Calculated properties

| Formula | Case | Functional | Remark | Vertical transition level for charge +2 to +1 above the VBM of 4H-SiC [eV] | Relaxation energy after the vertical transition from charge +2 to +1 [eV] | Mass-weighted displacement ΔQ between charge states +2 and +1 [amu^½ Å] |
|---|---|---|---|---|---|---|
| interstitial C defect in the near-interface region of a SiO2/4H-SiC(11-20) stack | depth 0.7 Å on the 4H-SiC side of interface 2, 1-C/3-Si bonded at q = +2, 1-C/3-Si bonded at q = -2 | HSE06 | one site in one model; not converged with the cell's size; its depth differs with its charge; this method missed its lab check | 1.05 | 0.78 | 1.8 |